DFT results

DFT-r2SCAN predicts that the V-N pair (V on Cu's site and interstitial N) in Cu (space group Fm-3m) (108-site supercell, 4.08 Å apart, sharing 1 host neighbour, N beside 6 Cu) has a V site moment, m(V) of 2.02 Bohr magnetons and a N site moment, m(N) of 0.00 Bohr magnetons.